CaCu$_{4}$In (space group F$\bar{4}$3m, no. 216), +3% biaxial strain in the (110) plane; DFT-r2SCAN; volume: 16.1 Å^3/atom
SbInF$_{6}$ (space group R$\bar{3}$, no. 148), -2.25% biaxial strain in the (0001) plane; DFT-r2SCAN; strain energy per atom: 1.740 meV/atom; ⟨σ$_{∥}$⟩ (tension positive): -0.349 GPa